formula; space group; system; theory; remark; result
Li₂CaAsP; I4mm; -; DFT-PBEsol; -; average volume per atom 17.9 Å^3/atom
La₃Cu₇Pd₂; R3̄m; -; DFT-PBEsol; -; bulk elastic modulus 106 GPa
Nb5MnIr4; P4/mmm; -; DFT-r2SCAN; -; "volumetric mass density 13.74 g/cc; mean NN distance 2.732 angstrom; cell length a 2.912 angstrom; cell length c 18.36 angstrom; Ir-site bond length averaged over the 12 nearest neighbours 2.839 angstrom"
GdAgO₂; P6₃/mmc; -; PBEsol+SOC; -; "largest single-site spin moment (m_max) 6.721 Bohr magnetons; largest orbital moment magnitude on any atom 0.021 Bohr magnetons"
Sc₂NiVO₆; R3; -; DFT-PBEsol; -; total magnetic moment per atom 0.10 μ_B/atom
CuOF; C2/m; -; HSE12s; -; largest single-site spin moment (m_max) 0.439 Bohr magnetons
Cs₂RhCl₅; P4/mmm; -; AM05; doubtful; spin polarization around the Fermi energy -32.61 %
Fe₅Pt₄Mn; Pmmm; -; DFT-PBEsol; -; "volumetric mass density 14.27 g/cc; mean NN distance 2.579 angstrom; cell length a 2.668 angstrom; b 3.655 angstrom; cell length c 13.30 angstrom; Mn-site bond length averaged over the 12 nearest neighbours 2.588 angstrom"
FeCo₃Si₂; C2/m; P = 7.5 GPa; DFT-PBEsol; -; total magnetic moment per atom 0.65 μ_B/atom
Al₂NP; R3m; P = 8 GPa; DFT-r2SCAN; -; "cell length a 3.383 angstrom; cell length c 17.10 angstrom; volumetric mass density 2.908 g/cc; mean NN distance 1.992 angstrom; shortest P–X distance (X in the first shell) 2.210 angstrom; d_max from P to its first coordination shell 2.292 angstrom"
SrTiIrGa; F-43m; -; DFT-PBEsol; -; hole effective mass mh* harmonically averaged over directions 0.393 mₑ
TiTaFeIr; F4̄3m; -; BLYP; doubtful: it includes the strain energy of another functional's geometry; formation energy -0.48 eV atom⁻¹
LiLu2NbO6; P21/c; on the lattice of LiLa2NbO6; DFT-HSE06; -; "mean NN distance 2.063 angstrom; Lu-site bond length averaged over the 8 nearest neighbours 2.504 angstrom"
Au₂SiS₂Se; Imm2; -; DFT-PBEsol; -; near-Fermi-level density of states (DOS, window half-width ≈ 0.2 eV) 0.117 states/eV per atom
Rb₃NiH₆; Fm3̄m; -; BLYP; -; bulk elastic modulus 17 GPa
Cu2HgSiS4; I-42m; -; DFT-PBEsol; -; "hole effective mass mh* harmonically averaged over directions 0.332 mₑ; Voigt–Reuss–Hill shear modulus 30.21 GPa; E_VRH 81.00 GPa; stiffness matrix element C11 112.3 GPa; stiffness matrix element C12 74.89 GPa"